* 2H-SiGe, (10-10)-oriented surface, 10.2 Å slab, dangling bonds saturated with H: MACE-MPA-0 (machine-learned potential) E_surf with the bulk solid and H2 molecules as reference states 0.142 J/m2
* Mg-Sc-Al compound MgSc2Al, (110) thin film, ~7 Å thick, outermost Mg replaced by Zn: DFT-PBE electronic density of states near the Fermi level (within about 0.2 eV) 0.990 states/eV per atom
* magnesium zinc oxide MgZn2O3 (P3m1, #156), Cu atom occupying a Mg lattice site (site 1 of 2), 1 of 6 replaced: DFT-PBE cell length a 3.292 angstrom, lattice constant c 15.70 angstrom, ⟨d⟩ from the doped site to its 4 NNs 2.006 angstrom, ΔV/V (per-atom volumes) -0.042 %
* As1 In5 P4 (R3m, #160): GFN1-xTB (tight binding) c44 19.62 GPa, VRH Poisson's ratio 0.343, empirically predicted hardness HV 3.419 GPa
* BiSbSe3 (R3m), sheet, 2 layers: DFT-PBE calculated band gap Eg 0.36 eV
* Ni3S2 (R32), (0001) surface, 9.5 Å film: DFT-PBE electron work function 5.28 eV
* Bi1 I1 S1 (Pnma, #62), (010)-oriented surface, 6.2 Å thick film: HSE06@PBE VBM depth below vacuum 6.17 eV; vs measured: Bi1 I1 S1 (Pnma): ionisation energy = 6.1 eV (approximate; BiOI contamination observed on sample surface)
* Ga2 S2 Te1 (I4_1md, #109), Zn atom occupying a Ga lattice site, 6.25% Zn-doped: DFT-PBEsol (remark: doubtful: the moment doesn't fit the electron count, so bands are partly filled on this k-mesh) net magnetic moment of the simulation cell (spin only) 0.501 Bohr magnetons, maximum local spin moment 0.116 Bohr magnetons